Formula  System  Method  Remark  Result
molybdenum cluster containing 4 atoms, supported on platinum(111)  most stable isomer lying flat on the surface  r2SCAN+rVV10  the program warned about an electronic state  closest Mo···Mo contact within the cluster 2.34 angstrom; nearest-neighbor distance to a surface Pt atom 2.50 angstrom; cluster charge by Bader (QTAIM) partitioning 2.21 e; Hirshfeld net spin population N↑ − N↓ of the cluster 0.0 μ_B; adhesion energy relative to the free cluster frozen in its supported geometry (positive = bound) 12.94 eV
molybdenum cluster containing 4 atoms, supported on aluminum(111)  most stable isomer lying flat on the surface  r2SCAN+rVV10  -  closest Mo···Mo contact within the cluster 2.30 angstrom; nearest-neighbor distance to a surface Al atom 2.54 angstrom; Hirshfeld net spin population N↑ − N↓ of the cluster 1.3 μ_B; adhesion energy relative to the free cluster frozen in its supported geometry (positive = bound) 8.67 eV
a 4-atom Mo cluster on TiN(111), with a full layer of NH in the places of the next N  lowest flat-lying form  r2SCAN+rVV10  an idealized termination; the flat form isn't level  closest Mo···Mo contact within the cluster 2.15 angstrom; nearest-neighbor distance to a surface N atom 2.02 angstrom; cluster charge by Bader (QTAIM) partitioning 1.79 e; Hirshfeld net spin population N↑ − N↓ of the cluster 0.7 μ_B; adhesion energy relative to the free cluster frozen in its supported geometry (positive = bound) 3.76 eV
2-atom Mo cluster on bare bixbyite In2O3(111)  lowest-energy configuration found, surface reaction allowed  r2SCAN+rVV10  it reacts with the surface, and a lower structure may well be missing  closest Mo···Mo contact within the cluster 2.94 angstrom; nearest-neighbor distance to a surface O atom 1.69 angstrom; cluster charge by Bader (QTAIM) partitioning 3.05 e; Hirshfeld net spin population N↑ − N↓ of the cluster 1.0 μ_B; adhesion energy relative to the free cluster frozen in its supported geometry (positive = bound) 7.95 eV